PBEsol on HSE06 geometries run on α-gallium mononitride, Sc–vacancy complex (Sc_Ga–V_N), charge +2, spin 1/2, about Cs symmetry, nucleus: Sc with 3 N at 2.02 to 2.05 Å, part of the defect and with the most spin (remark: not checked against measurements) finished: ⁴⁵Sc quadrupolar coupling constant CQ = -34.1 MHz
DD-PBE0 on HSE06 geometries run on diamond (carbon), Sc substitutional, charge 0, spin 1/2, about Cs symmetry, nucleus: Sc with 12 C at 1.86 to 2.64 Å, part of the defect, 1.86 Å from the atom with the most spin (remark: not checked against measurements) finished: ⁴⁵Sc quadrupolar coupling constant CQ = 13.9 MHz